compound	space group	functional	result
trigonal Sc3Zr4Tc16Zn	P3m1	DFT (r2SCAN)	r2SCAN pairing gap variation over the Fermi surface, with spin-orbit correction if any 22 %; r2SCAN London penetration depth λ_L in the clean limit, including any SOC correction 92 nm; clean-limit coherence length (r2SCAN, with any SOC correction) 9 nm; r2SCAN λ⟨ω²⟩ with spin-orbit correction where applied 386 meV²; logarithmic average phonon frequency ω_log 15.0 meV
tetragonal Li3MgHf8Zr4N16	I4/mmm	DFT (r2SCAN)	average volume per atom 11.2 Å^3/atom